Calculations on Ca2WSeO8 (space group P2/c) (+2.25% uniaxial strain along [100]) with N12-SX yield a theoretical VBM–CBM gap of 5.9 eV.
With HSE06, we obtain for ordered GeS₀.₄Se₁.₆ (space group C2/m, no. 12) a theoretical VBM–CBM gap of 0.5 eV.
Calculations on Ir₅Ni₃ (space group I4̄m2, no. 119) ((001) plane strained biaxially by -2.4%) with LDA yield a theoretical VBM–CBM gap of 0.0 eV.
Calculations on NbTiMoS₆ (space group P3m1, no. 156) ((0001) in-plane biaxial strain of +2%, no out-of-plane cell relaxation) with r2SCAN+D3(BJ) yield a theoretical VBM–CBM gap of 0.0 eV.